First-principles data

- gas-phase dissociation GaCl2(NEt2) → GaCl2 + NEt2: r²SCAN-D4//ωB97X-D3(BJ) (remark: not checked against measurements) bond dissociation energy D_0 2.87 eV